Computed values

## SnO5S [C2/c], holes
r2SCAN with spin–orbit coupling results
remark: The holes are so heavy that they may hop rather than move in bands, which the calculation assumes
highest power factor over relaxation time (300 K): 14 ×10¹⁰ W/(m K² s)
highest power factor over relaxation time (600 K): 14 ×10¹⁰ W/(m K² s)
highest power factor over relaxation time (900 K): 13 ×10¹⁰ W/(m K² s)